Computed values

aqueous [Pt(C3H2O4)2]²⁻, square planar, singlet, ligand bound by 4 carboxyl O; ligand, in any protonation state: malonate by ωB97M-V/SMD//B3LYP-D4 with 12 explicit outer waters => total IAO charge of the explicit outer hydration shell -0.56 e
[Sn(C6H4O2)(OH)4]²⁻(aq), octahedral, singlet, ligand bound by 2 phenolic O; ligand, in any protonation state: catecholate by ωB97M-V/SMD//B3LYP-D4 with 12 explicit outer waters => total IAO charge of the explicit outer hydration shell -0.69 e